Task: estimate the r2SCAN+rVV10 result for the etch step (*Si)SiCl3 + HCl(g) → *SiH + SiCl4(g) (HCl breaking the last Si-Si back bond; once the site has reacted with 2 HCl) on hydrogen-terminated silicon (110) with one Si-H bond per top-layer atom (simulation cell of 1.25 nm²) (remark: may include the relief of strain in an etched pit).
Answer: bond length d_Si–H in the product for the bond formed in the reaction 1.49 Å